First-principles data

Sr3Ga2O6 [I4/mmm] / hybrid DFT (HSE06) / theoretical E$_g$ (direct) 3.55 eV / theoretical band gap including spin-orbit coupling 2.84 eV
Ag$_2$CuPO$_4$ [P1] / hybrid DFT (HSE06) / theoretical E$_g$ (direct) 2.24 eV / theoretical band gap including spin-orbit coupling 1.71 eV / theoretical density 5.78 g/cm³ / decomposition energy ΔE$_d$ (compound minus competing phases) 91 meV per atom
Zn2Ti3O8 [P4332] / hybrid DFT (HSE06) / theoretical E$_g$ (direct) 4.49 eV / theoretical density 4.53 g/cm³ / decomposition energy ΔE$_d$ (compound minus competing phases) -13 meV per atom [experiment: density 4.52 g/cm³ (ordered spinel, X-ray density)]
PrSF [P4/nmm] / hybrid DFT (HSE06) (remark: 4f levels left out) / theoretical E$_g$ (direct) 2.16 eV / theoretical band gap including spin-orbit coupling 2.08 eV [experiment: optical gap 2.6 eV (tetragonal, PbFCl type, diffuse reflectance)]
LiNbO2 [P63/mmc] / hybrid DFT (HSE06) / theoretical E$_g$ (direct) 2.44 eV / theoretical density 5.81 g/cm³ / decomposition energy ΔE$_d$ (compound minus competing phases) -118 meV per atom
zirconium nitride bromide [R$\bar{3}$m] / hybrid DFT (HSE06) / theoretical E$_g$ (direct) 3.06 eV / theoretical band gap including spin-orbit coupling 2.33 eV
Bi$_2$FeGaO$_6$ [R3] / hybrid DFT (HSE06) / theoretical E$_g$ (direct) 3.48 eV
ZnInAlSe$_4$ [I$\bar{4}$] / hybrid DFT (HSE06) / theoretical E$_g$ (direct) 2.43 eV / theoretical band gap including spin-orbit coupling 2.29 eV
Cd2AsBr [I-42d] / hybrid DFT (HSE06) / theoretical E$_g$ (direct) 1.45 eV / theoretical band gap including spin-orbit coupling 1.35 eV
CuMg$_2$GaS$_4$ [I$\bar{4}$2m] / hybrid DFT (HSE06) / theoretical E$_g$ (direct) 2.96 eV / theoretical band gap including spin-orbit coupling 2.95 eV
CaSn$_3$Te$_4$ [R$\bar{3}$m] / hybrid DFT (HSE06) / theoretical E$_g$ (direct) 0.68 eV
ordered Ge$_{0.125}$Si$_{0.875}$ [P$\bar{4}$3m] / hybrid DFT (HSE06) / theoretical E$_g$ (direct) 0.95 eV
Bi$_2$InNbO$_7$ [Pmma], spin-restricted / hybrid DFT (HSE06) / theoretical E$_g$ (direct) 3.18 eV / theoretical density 8.15 g/cm³ [experiment: Bi2InNbO7 (Fd-3m): optical gap 2.7 eV (powder, diffuse reflectance)]
olivine-type Cd2GeO4 [Pnma] / hybrid DFT (HSE06) / theoretical E$_g$ (direct) 2.81 eV
Sr$_2$Hf$_3$O$_8$ [C2/m] / hybrid DFT (HSE06) / theoretical E$_g$ (direct) 6.15 eV / theoretical density 7.05 g/cm³ / decomposition energy ΔE$_d$ (compound minus competing phases) 46 meV per atom
wurtzite AlN [P63mc] / HSE06+D3 / theoretical E$_g$ (direct) 5.83 eV / theoretical density 3.36 g/cm³ / decomposition energy ΔE$_d$ (compound minus competing phases) -1569 meV per atom [experiment: band gap 6.2 eV (wurtzite, 298 K), density 3.3 g/cm³ (ceramic, AlN > 97%)]
SiS2 [P21/c] / hybrid DFT (HSE06) / theoretical E$_g$ (direct) 4.28 eV
ZrSnO$_4$ [P2/c] / hybrid DFT (HSE06) / theoretical E$_g$ (direct) 5.42 eV / theoretical band gap including spin-orbit coupling 5.25 eV
BeB$_2$C$_2$ [Pmmn] / hybrid DFT (HSE06) / theoretical E$_g$ (direct) 1.66 eV / theoretical density 2.35 g/cm³ / decomposition energy ΔE$_d$ (compound minus competing phases) 30 meV per atom
Sr$_4$PdO$_6$ [R$\bar{3}$c] / hybrid DFT (HSE06) / theoretical E$_g$ (direct) 3.32 eV / theoretical band gap including spin-orbit coupling 3.32 eV
mercury peroxide [C2/m] / hybrid DFT (HSE06) / theoretical E$_g$ (direct) 2.88 eV / theoretical band gap including spin-orbit coupling 2.07 eV / theoretical density 7.80 g/cm³ / decomposition energy ΔE$_d$ (compound minus competing phases) 324 meV per atom
LaCuSe2 [P3m1] / hybrid DFT (HSE06) / theoretical E$_g$ (direct) 2.52 eV / theoretical band gap including spin-orbit coupling 2.08 eV
CaY$_2$Ge$_4$O$_{12}$ [Cmme] / hybrid DFT (HSE06) / theoretical E$_g$ (direct) 5.27 eV / theoretical band gap including spin-orbit coupling 5.27 eV / theoretical density 4.57 g/cm³ / decomposition energy ΔE$_d$ (compound minus competing phases) 0 meV per atom
KVMoO$_6$ [Pnma] / hybrid DFT (HSE06) / theoretical E$_g$ (direct) 4.45 eV